Calculated properties

HSE06 on r2SCAN geometries gives Al on Si's site at the Si core of the 90° Shockley partial in SiC [F-43m] (Burgers vector 1/6⟨112⟩, line along ⟨110⟩, glide plane (111), core structure: glide set, with the double-period reconstruction, one defect per 12.3 Å of line) (remark: the same calculation in r2SCAN missed its lab check in Si) a binding energy to the dislocation (positive = attractive) at a Fermi level 0.64 eV above the VBM of 1.88 eV and a binding energy to the dislocation (positive = attractive) at a Fermi level 2.23 eV above the VBM of 0.61 eV.
DFT (r2SCAN) gives Ni on Ga's site at the As core of the Frank partial of vacancy type in GaAs [F-43m] (Burgers vector 1/3⟨111⟩, line along ⟨110⟩, fault plane (111), lowest core structure found, one defect per 16.0 Å of line) (remark: this method missed its lab check in Si; includes the potential of a charged line, which depends on the cell) a binding energy to the dislocation (positive = attractive) at a Fermi level 0.09 eV above the VBM of 0.84 eV and a binding energy to the dislocation (positive = attractive) at a Fermi level 0.85 eV above the VBM of 0.67 eV.
DFT (r2SCAN) gives Li substituting for Ga at an undissociated basal screw dislocation in GaN [P6_3mc, hexagonal] (Burgers vector 1/3⟨11-20⟩, line along ⟨11-20⟩, core structure: shuffle set, in the middle of a six-membered ring, one defect per 12.7 Å of line) (remark: this method missed its lab check in Si) a binding energy to the dislocation (positive = attractive) at a Fermi level 0.16 eV above the VBM of 1.62 eV and a binding energy to the dislocation (positive = attractive) at a Fermi level 2.15 eV above the VBM of 0.98 eV.
dielectric-dependent r2SCAN hybrid on r2SCAN geometries predicts that vacancy-type Frank partial with interstitial Mo at its core, in Si [Fd-3m, cubic] (Burgers vector 1/3⟨111⟩, line along ⟨110⟩, fault plane (111), core structure: 5/7 ring, with every atom fourfold, one defect per 15.4 Å of line) (remark: the same calculation in r2SCAN missed its lab check) has a defect–dislocation interaction energy at defect charge q = 0, with attraction counted as positive of 1.13 eV.
RPBE on PBEsol geometries gives S interstitial at the 1/2⟨111⟩ screw dislocation in Ta [Im-3m, cubic] (Burgers vector 1/2⟨111⟩, line along ⟨111⟩, one defect per 8.5 Å of line) (remark: the same calculation in r2SCAN missed its lab check) a binding energy to the dislocation (positive = attractive) of 0.78 eV.